Computed values

Calculations on the ligand transfer F* + SiCl(CH3)3 → Cl* + SiF(CH3)3, which hands Cl to a top Hf atom (originally bonded to 5 F and 1 O) on amorphous HfO<sub>2</sub> with 6.7 F/nm² (1.19 nm² supercell) with r2SCAN+rVV10 (remark: not checked against measurements; one patch of a glass that a learned potential made; the surface is metastable, as it has a lower form) yield an energy of the deepest well located, relative to the separated reactants of -1.27 eV and a reaction energy from the most stable bound state found to the separated products of 1.12 eV. With rev-vdW-DF2//r2SCAN+rVV10, we obtain for the ligand transfer F* + GeCl4 → Cl* + GeFCl3, which hands Cl to a top Ga atom (originally bonded to 5 F) on fivefold site on the (01-12) surface of GaF<sub>3</sub> (2.01 nm² supercell) (remark: not checked against measurements) an energy of the deepest well located, relative to the separated reactants of -1.10 eV. Calculations on the ligand transfer F* + SiCl2(CH3)2 → Cl* + SiFCl(CH3)2, which hands Cl to a top Zn atom (originally bonded to 4 F and 1 O) on fluorinated wz-ZnO(10-10), 11.9 F nm⁻² (1.34 nm² supercell) with ωB97M-V//r2SCAN+rVV10 (remark: not checked against measurements; the surface is metastable, as it has a lower form) yield an energy of the deepest well located, relative to the separated reactants of -1.68 eV and a reaction energy from the most stable bound state found to the separated products of 0.69 eV. With HSE06-D3(BJ)//r2SCAN+rVV10, we obtain for the ligand transfer F* + SiHCl(CH3)2 → Cl* + SiHF(CH3)2, which hands Cl to a top Ga atom (originally bonded to 3 F and 2 O) on F-terminated β-Ga<sub>2</sub>O<sub>3</sub>(010) (11.6 F/nm²) (1.37 nm² supercell) (remark: not checked against measurements; the surface is metastable, as it has a lower form) an energy of the deepest well located, relative to the separated reactants of -1.83 eV.